DFT results

Calculations on the gas-phase reaction TaF4(SH) → TaF4 + SH with ωB97M(2)//PBE0-D3(BJ) (remark: not checked against measurements) yield a bond dissociation enthalpy at 298 K of 332.1 kJ/mol. Calculations on the reaction C2H2* → 2 CH* on Rh(111) precovered with 15.9 Zn per nm² (1.01 nm² cell) with RPBE//rev-vdW-DF2 (remark: the saddle has no imaginary mode on a rigid slab; the clean surface's value is doubtful) yield an energy of the transition state less that on the clean surface, both relative to the gas of 3.82 eV. With RPBE, we obtain for zinc at the copper position in θ-Al2Cu (remark: not checked against measurements) a lowest principal value of the elastic dipole (positive if it expands the crystal) of 2.6 eV, a middle principal value of the elastic dipole (positive if it expands the crystal) of 2.6 eV and a highest principal value of the elastic dipole (positive if it expands the crystal) of 2.8 eV. Calculations on the reaction Ir(CH2CHCH2)(CO)* → Ir(CH2CHCH2)* + CO* on Al/Ir-terminated IrAl(110) with rev-vdW-DF2 (remark: this method missed its lab check) yield an activation barrier from the adsorbed reactant of 0.61 eV. Calculations on F solute at an asymmetric Σ75 (3 -4 0)/(2 -11 10) boundary (θ = 52.2°) in BCC Mo (lowest-energy structure located, 5.37 solutes per nm²) with LAK + Landauer transport (remark: the same calculation in r2SCAN missed its lab check on pure metals' clean boundaries; the solute changed the boundary's structure; a lower structure may exist) yield a specific resistance added to the clean boundary's of 0.301 fΩ m², a specific resistance of 1.30 fΩ m², a mean electron reflection probability (incident from the (3 -4 0) grain) of 59.9 %, a mean electron reflection probability (incident from the (2 -11 10) grain) of 59.3 % and a Landauer conductance per area of 0.4588 ×10¹⁵ S/m². With rev-vdW-DF2//r2SCAN+rVV10, we obtain for the reaction [CH3S]* + Hf(NMe2)4 → NMe2* + [CH3S]Hf(NMe2)3 (Hf(NMe2)4 = tetrakis(dimethylamido)hafnium) at a full inhibitor layer of methanethiol (bound by MeSH → CH3S* + ½ H2; 6.3 per nm²), less one molecule per cell, on Ru(0001) (clean surface) (lateral cell area: 1.57 nm²) (remark: not checked against measurements) a reaction energy (from the separated reactants to the separated products) of 1.57 eV. Calculations on sulfur at the tellurium position in α-As2Te3 (4i site, CN = 3 (As), mean d = 2.82 Å) with HSE06 (remark: this charge state isn't settled) yield a distance from the S atom to its nearest neighbour, As (charge 0) of 2.18 Å, a displacement of the S atom from the lattice site (charge 0) of 0.41 Å, a distance from the S atom to its nearest neighbour, As (charge -2) of 2.30 Å and a displacement of the S atom from the lattice site (charge -2) of 0.40 Å. With HSE06 on r2SCAN geometries, we obtain for an O atom (bonded to 2 In, 1 Ga and 1 Zn; 2.55 Å from the defect) at an O vacancy holding two H (charge 0; as two H on metals; the missing O was bonded to 3 In and 1 Ga; nearest metals In at 2.2 Å, In at 2.2 Å, In at 2.2 Å, Ga at 2.3 Å and In at 3.1 Å) in amorphous indium gallium zinc oxide with an atomic ratio of In:Ga:Zn = 4:1:1 (remark: such values missed their lab check; a learned potential made the glass) a quadrupole coupling C_Q of ¹⁷O of 4.58 MHz.